Calculations on MoO(OH)(ads) → MoO$_{2}$(ads) + H(ads) on Si-terminated Mo$_{3}$Si(110) with harmonic transition-state theory on optB88-vdW//rev-vdW-DF2 (remark: the same calculation in rev-vdW-DF2 missed its lab check on barriers) yield a log10 k$_{fwd}$ (s⁻¹) at 200 °C of 4.5, a log10 k$_{fwd}$ (s⁻¹) at 300 °C of 6.0, a log10 k$_{fwd}$ (s⁻¹) at 400 °C of 7.0 and a log10 of the reverse rate coefficient in s⁻¹ per surface site at 300 °C, for unit coverages of the reacting species of 2.9.
With harmonic transition-state theory on RPBE//rev-vdW-DF2, we obtain for the reaction AlH3(N(CH3)3)* → AlH3* + N(CH3)3* on Ir(111) precovered with 11.6 Al per nm² (1.03 nm² cell) (remark: the surface itself rearranges; an adsorbed state may be short-lived; the barrier may be too high, as the path starts above the reactants' lowest state; the saddle has no imaginary mode on a rigid slab; the search may have missed a lower arrangement of the layer; may be too fast, as any rise to the separated fragments isn't counted) a log10 k$_{fwd}$ (s⁻¹) at 200 °C of 8.0, a log10 k$_{fwd}$ (s⁻¹) at 300 °C of 8.8 and a log10 k$_{fwd}$ (s⁻¹) at 400 °C of 9.4.
Calculations on the reaction RuO2* → RuO* + O* on Ru(0001) precovered with 3.9 CO per nm² (1.02 nm² cell) with harmonic transition-state theory on rev-vdW-DF2 (remark: this method missed its lab check on clean surfaces' barriers) yield a log10 k$_{fwd}$ (s⁻¹) at 200 °C of 7.3, a log10 k$_{fwd}$ (s⁻¹) at 300 °C of 8.2, a log10 k$_{fwd}$ (s⁻¹) at 400 °C of 8.9 and a log10 of the reverse rate coefficient in s⁻¹ per surface site at 300 °C, for unit coverages of the reacting species of 4.0.
Calculations on the reaction Mo((CH3)3CN)2(N(CH3)2)2* → Mo(CH3C(CH2)(CH3)N)((CH3)3CN)(N(CH3)2)2* + H* on Mo(110) precovered with 14.3 Zn per nm² (simulation cell of 1.75 nm² in the surface plane) with harmonic transition-state theory on r2SCAN+rVV10//rev-vdW-DF2 (remark: the same calculation in rev-vdW-DF2 missed its lab check on clean surfaces' barriers; may be too fast, as any rise to the separated fragments isn't counted) yield a log10 k$_{fwd}$ (s⁻¹) at 200 °C of -3.9, a log10 k$_{fwd}$ (s⁻¹) at 300 °C of -1.0, a log10 k$_{fwd}$ (s⁻¹) at 400 °C of 1.0 and a base-10 logarithm of the reactive sticking coefficient at 300 °C of -8.8.
With harmonic transition-state theory on rev-vdW-DF2, we obtain for *N$_{2}$H$_{4}$ + *Cl → *NH$_{2}$NH + *HCl on Rh(211) (remark: this method missed its lab check on barriers; freeing the products takes more than this barrier; a reactant or product has no intact minimum) a 200 °C forward rate constant per site at unit coverages, log10(k/s⁻¹) of -2.5, a 300 °C forward rate constant per site at unit coverages, log10(k/s⁻¹) of 0.5 and a 400 °C forward rate constant per site at unit coverages, log10(k/s⁻¹) of 2.5.
With harmonic transition-state theory on optB88-vdW//rev-vdW-DF2, we obtain for the reaction SiF3N(CH3)2* → N(CH3)2* + SiF3* on Si-terminated tetragonal MoSi2(112) (remark: the same calculation in rev-vdW-DF2 missed its lab check on barriers) a log10 k$_{fwd}$ (s⁻¹) at 200 °C of 5.0, a log10 k$_{fwd}$ (s⁻¹) at 300 °C of 6.2, a log10 k$_{fwd}$ (s⁻¹) at 400 °C of 7.0, a log10 of the reverse rate coefficient in s⁻¹ per surface site at 300 °C, for unit coverages of the reacting species of -0.9 and a base-10 logarithm of the reactive sticking coefficient at 300 °C of -4.6.
Calculations on the loss of one I atom from adsorbed SiHI$_{3}$ to the Cu(111) surface, leaving SiHI$_{2}$* and I* with harmonic transition-state theory on RPBE//rev-vdW-DF2 (remark: it probably has a faster way to split; a reactant or product has no intact minimum; the reactant is unbound in this method, so this means little) yield a log10 k$_{fwd}$ (s⁻¹) at 200 °C of 12.1, a log10 k$_{fwd}$ (s⁻¹) at 300 °C of 12.2 and a log10 k$_{fwd}$ (s⁻¹) at 400 °C of 12.3.
With harmonic transition-state theory on rev-vdW-DF2, we obtain for the reaction Hf(N(CH3)2)(NH)* → Hf(NH)* + N(CH3)2* on Hf/N-terminated HfN(100) (remark: this method missed its lab check on barriers; the program warned about an electronic state) a log10 k$_{fwd}$ (s⁻¹) at 200 °C of -0.7, a log10 k$_{fwd}$ (s⁻¹) at 300 °C of 1.6, a log10 k$_{fwd}$ (s⁻¹) at 400 °C of 3.3 and a log10 of the reverse rate coefficient in s⁻¹ per surface site at 300 °C, for unit coverages of the reacting species of 9.0.
Calculations on loss of one H atom from adsorbed SiH$_{3}$F to the surface, forming SiH$_{2}$F* and H*, on Si-terminated TiSi$_{2}$ (C54) (111) with harmonic transition-state theory on optB88-vdW//rev-vdW-DF2 (remark: the same calculation in rev-vdW-DF2 missed its lab check on barriers; DFT didn't follow the whole path; the saddle is mainly another motion than the bond's breaking) yield a log10 k$_{fwd}$ (s⁻¹) at 200 °C of 10.5, a log10 k$_{fwd}$ (s⁻¹) at 300 °C of 10.9, a log10 k$_{fwd}$ (s⁻¹) at 400 °C of 11.2, a log10 of the reverse rate coefficient in s⁻¹ per surface site at 300 °C, for unit coverages of the reacting species of 9.4 and a base-10 logarithm of the reactive sticking coefficient at 300 °C of -1.6.
With harmonic transition-state theory on optB88-vdW//rev-vdW-DF2, we obtain for the reaction Ti(NH2)I* → Ti(NH2)* + I* on N/Ti-terminated TiN(100) (remark: the same calculation in rev-vdW-DF2 missed its lab check on barriers) a log10 k$_{fwd}$ (s⁻¹) at 200 °C of -1.5, a log10 k$_{fwd}$ (s⁻¹) at 300 °C of 1.2, a log10 k$_{fwd}$ (s⁻¹) at 400 °C of 3.1 and a log10 of the reverse rate coefficient in s⁻¹ per surface site at 300 °C, for unit coverages of the reacting species of 13.1.
Calculations on the reaction Mo(NH2)F4* + H* → Mo(NH2)F3* + HF* on Mo/N-terminated β-Mo2N(001) with harmonic transition-state theory on RPBE//rev-vdW-DF2 (remark: the barrier may be too low, as DFT didn't follow the whole path) yield a 200 °C forward rate constant per site at unit coverages, log10(k/s⁻¹) of -7.2, a 300 °C forward rate constant per site at unit coverages, log10(k/s⁻¹) of -3.5, a 400 °C forward rate constant per site at unit coverages, log10(k/s⁻¹) of -0.8 and a log10 of the reverse rate coefficient in s⁻¹ per surface site at 300 °C, for unit coverages of the reacting species of 6.1.
Calculations on the reaction H2* → 2 H* on Al/Ni-terminated NiAl(110) precovered with 7.5 Al(CH3) per nm² (simulation cell of 0.94 nm² in the surface plane) with harmonic transition-state theory on r2SCAN+rVV10//rev-vdW-DF2 (remark: the same calculation in rev-vdW-DF2 missed its lab check on clean surfaces' barriers; the layer rearranges into a higher form than its reference, and a lower one may exist; a lower path, on which other bonds change too, may exist; DFT didn't follow the whole path) yield a log10 k$_{fwd}$ (s⁻¹) at 200 °C of -3.2, a log10 k$_{fwd}$ (s⁻¹) at 300 °C of -0.9, a log10 k$_{fwd}$ (s⁻¹) at 400 °C of 0.8, a log10 of the reverse rate coefficient in s⁻¹ per surface site at 300 °C, for unit coverages of the reacting species of -1.7 and a log10 of the reactive uptake coefficient at 300 °C, excluding site blocking by the layer of -12.6.